When orthorhombic SrZrO₃ (No. 62) is calculated with PBE0, the computed band gap is 6.09 eV. We ran vdW-DF-cx on tetragonal Pd₅Cu₃ (No. 107) (keeping the Ag₅Cu₃ lattice) and found that its computed band gap is 0.00 eV. When Ag5Cu3 (P2/m) (+1.6% biaxial strain in the (001) plane, other dimensions held) is calculated with HISS, the computed band gap is 0.00 eV. We ran r2SCAN meta-GGA on CdHgZn2S4 (Ama2) and found that its computed band gap is 1.29 eV.